Simulation summary

[r2SCAN on r2SCAN+rVV10 geometries] Pb-site Ba dopant at a head-to-tail 90° domain wall on the (101) plane of tetragonal PbTiO₃, q = 0, defect at (x, y, z) = (0, 0, 0) in the nonpolar parent cell, 1 defect/89 Å² of DW (remark: not checked against measurements): energy of attraction between the defect and the domain wall (negative if they repel) = 0.081 eV, magnitude of the defect energy difference between the two domains = 0.000 eV
[DFT (LDA)] GaN:Ca,Sn (16.7 and 16.7 cat%, respectively), layered hexagonal structure with the layers fixed flat, zero external stress, random alloy modelled by one Ga₃₂Ca₈Sn₈N₄₈ SQS (remark: not checked against measurements): a-axis lattice constant = 3.465 angstrom, unit-cell edge c = 4.647 angstrom